First-principles data

double perovskite Pb2MgTeO6 [R-3], (11-20) facet
functional: band alignment in G0W0 (on r2SCAN's bands)
quasiparticle ionisation energy (IE) from G_0W_0: 7.17 eV
G0W0 electron affinity of the most stable surface: 2.51 eV

trigonal ScAlCO [P3m1], (11-20) facet
functional: band alignment in G0W0 (on r2SCAN's bands)
quasiparticle ionisation energy (IE) from G_0W_0: 4.95 eV
G0W0 electron affinity of the most stable surface: 2.51 eV

AgZn2InS4 [I-4], (102) surface
functional: band alignment in G0W0 (on r2SCAN's bands)
quasiparticle ionisation energy (IE) from G_0W_0: 7.01 eV
G0W0 electron affinity of the most stable surface: 4.74 eV

orthorhombic LaWO4Cl [Pnma], (100) facet
functional: band alignment in G0W0 (on r2SCAN's bands)
quasiparticle ionisation energy (IE) from G_0W_0: 10.11 eV
G0W0 electron affinity of the most stable surface: 4.57 eV

scheelite-type strontium chromate, (001) facet
functional: band alignment in G0W0 (on r2SCAN's bands)
quasiparticle ionisation energy (IE) from G_0W_0: 8.25 eV
G0W0 electron affinity of the most stable surface: 3.55 eV

orthorhombic potassium aurate [Pmmm], (010) facet
functional: band alignment in G0W0 (on r2SCAN's bands)
quasiparticle ionisation energy (IE) from G_0W_0: 4.15 eV
G0W0 electron affinity of the most stable surface: 0.80 eV

monoclinic B2SeS [P2/m], (001) facet
functional: band alignment in G0W0 (on r2SCAN's bands)
quasiparticle ionisation energy (IE) from G_0W_0: 6.10 eV
G0W0 electron affinity of the most stable surface: 2.98 eV

tetragonal TiTa2O7 [I-4m2], (100) facet
functional: band alignment in G0W0 (on r2SCAN's bands)
quasiparticle ionisation energy (IE) from G_0W_0: 7.99 eV
G0W0 electron affinity of the most stable surface: 4.67 eV